{"compound": "aminated (001) surface of monoclinic HfO2 with 3.8 bridging NH2 and 3.8 bridging OH groups per nm²", "system": "F atom (bonded to 2 Hf of the surface) of reacted F2 (split into F (on N) and F (on Hf)), coverage 0.95 per nm²", "method": "HSE06 ΔSCF on r2SCAN+rVV10 geometries", "remark": "its lab check passed, but had no case like this; the surface is metastable, as it has a lower form; other products may be lower", "F 1s core-level binding energy (CLBE, from the surface's pre-adsorption vacuum level, aligned to one measured peak) [eV]": 689.28}